First-principles data

Formula & Case & Theory & Remark & Segregation energy from a substitutional site in bulk CoSi (negative if bound) [eV] \\
\hline
S substituting for Co at the coincidence interface of B20 CoSi(001) with Ru(0001) & substituting for Co 0.4 Å from the interface plane, one solute atom per 0.96 nm², matched at 5:15 surface cells, rotated by 11.6°, Ru strained by 2.5% and -1.4% & r2SCAN & not checked against measurements; an idealized interface, with no sites tried inside the Ru; r2SCAN probably overstates its magnetism; the host has moments that may be an artifact; the interface was relaxed in a higher electronic state; the solute relaxes over 1 Å off that site & -3.53 \\